Crystal & Space group & System & Method & Remark & Calculated band gap [eV] & observed \\
\hline
ordered WS0.5Se1.5 & P-6m2 & -3% [11-20] uniaxial strain & r2SCAN & - & 0.66 & - \\
CuAu-I ordered In0.5Ga0.5As & P-4m2 & - & r2SCAN & - & 0.32 & In0.5Ga0.5As (alloy, F-43m): band gap 0.81 eV \\
Nb3ReS4Se4 & P3m1 & at 4 GPa & rSCAN & - & 0.00 & - \\
TiHfSi & P63/mmc & - & SCAN & - & 0.00 & - \\
HfGeSi2N4O2 & P1 & - & HSE06 & - & 4.95 & - \\
w-BN & P63mc & +2% biaxial strain in the (10-10) plane, other dimensions held & HSE06 & - & 6.57 & unstrained BN (hexagonal, P63/mmc): band gap 5.96 eV \\
SbInSe2Te & R3m & - & PBE0 & doubtful: the step to a band edge, which was taken from another method's bands, may not hold here & 0.82 & - \\
NaTl-type InLi & - & - & PBEsol+SOC & - & 0.00 & - \\